DFT results

Formula & Space group & System & Theory & Result \\
\hline
ordered Cd0.375Zn0.625Se0.5Te0.5 & R3m, rhombohedral & Br_Se center (site 2 of 4), 25% Br & DFT-r2SCAN & lattice constant a 4.359 Å; lattice constant c 84.52 Å; mean distance from the doped site to its 4 nearest neighbours 2.704 Å; change in volume per atom 3.770 % \\
NbWMo2Te8 & P-6m2, hexagonal & - & r²SCAN+rVV10 & lattice constant a 3.577 Å; lattice constant c 28.25 Å \\
Ca2Cu3AlGe4 & P-4m2, tetragonal & N_i^0 center, 30-atom cell & DFT-PBEsol & density of states within about 0.4 eV of the Fermi level 0.278 states/eV per atom \\
Ta5Ru6Ni & Immm & neutral Ru vacancy (next to 1 Ni, 5 Ru and 7 Ta), 24-atom cell & DFT-HSE06 & density of states within about 0.4 eV of the Fermi level 0.313 states/eV per atom \\
LaRh2SbAs & P4/nmm, tetragonal & (100) facet, 4.4 Å film & DFT-r2SCAN & density of states within about 0.2 eV of the Fermi level 0.486 states/eV per atom \\
SrMgZn & - & (001) film, about 8 Å thick (on the ordered crystal's own axes), with Ba for the outermost Sr & vdW-DF-cx & density of states within about 0.2 eV of the Fermi level 0.654 states/eV per atom \\
CaZrAsPO8 & Cm & - & DFT-HSE06 & volume 13.9 Å³/atom \\
TiMnO4 & P21/c & - & PBEsol+DMFT & largest lasting moment of a d shell in the paramagnet 2.928 μB; largest instantaneous moment of a d shell 3.131 μB \\
BaCu2InS4 & I-42m, tetragonal & - & DFT-r2SCAN & lattice constant a 6.540 Å; lattice constant c 8.337 Å \\
MoRuNi & - & (010) film, about 8 Å thick (on the ordered crystal's own axes), with Cu for the outermost Ni & DFT-PBEsol & mean distance to the nearest neighbour 2.542 Å; height between the outermost atoms 6.508 Å; distance from a replaced site to the nearest atom of the rest of the film 2.609 Å \\
Ca2VMnO7 & Cm, monoclinic & - & optB88-vdW & computed gap between filled and empty levels 0.838 eV \\
Ba2CaB2S6 & C2/m & (100) surface, 5.0 Å film & DFT-PBEsol & computed smallest direct gap 2.450 eV \\